Calculated properties

LAK on r2SCAN geometries gives an O atom (bonded to 2 In, 1 Ga and 1 Zn; 3.49 Å from the defect) at an O vacancy holding one H (charge +1; as H on metal; the missing O was bonded to 3 In and 1 Ga; nearest metals Ga at 1.9 Å, In at 2.2 Å, In at 2.4 Å, In at 2.6 Å and Zn at 3.3 Å) in low-density a-InGaZnO4 (ρ = 5.53 g/cm³) (remark: such values missed their lab check; a learned potential made the glass; includes a lasting rearrangement of the glass) a quadrupole coupling C_Q of ¹⁷O of 1.84 MHz.